{"compound": "orthorhombic GeSi2O6", "space_group": "C222, #21", "system": "(001) plane strained biaxially by -0.8%", "method": "DFT (PBEsol)", "E_strain [meV atom⁻¹]": 0.739, "average in-plane normal stress (+ tensile, − compressive) [GPa]": -0.926}